First-principles data

Al8Cu2CoTi (space group P422, no. 89) was studied in GGA-PBEsol, where its ΔEf equals -0.17 eV/atom.
Within GGA-PBEsol, NiCoRu (space group Cm, no. 8) (-1.2% biaxial strain in the (100) plane) is found to have a volume of 11.3 Å³/atom.
Si2N2O (space group Cmc21) (+3% biaxial strain in the (010) plane, other dimensions held) was studied in GGA-PBE (remark: doubtful), where its total energy per atom referenced to zero strain equals 25.40 meV atom⁻¹.
titanium orthosilicate (space group Pmc21, no. 26) was studied in MACE-MPA-0 (machine-learned potential), where its incompressibility equals 13 GPa.